Computed values

Task: estimate the r2SCAN result for Sr₃Cu₄Ge₄ (Immm).
Answer: blueshift of the highest-frequency Raman-active mode under 1% linear compression 11.8 1/cm